When the (11-20) surface of FrOsF6 (R-3) (12.1 Å film) is calculated with DFT-PBEsol, the largest local magnetic moment (spin contribution) is 1.586 Bohr magnetons.